DFT results

Crystal; Symmetry; Functional; Result
RhRbP; P4/nmm; r2SCAN; volume per atom 29.3 Å3/atom
LaOsGe3; I4mm; r2SCAN; "imaginary part of the interband dielectric function averaged over 800–2500 nm 20.9; volume-normalized absorption cross-section of a small spherical particle in water, averaged over λ = 700–1350 nm 4.2 μm² per μm³; volume-normalized absorption cross-section of a small spherical particle in water, averaged over λ = 400–700 nm 12.5 μm² per μm³"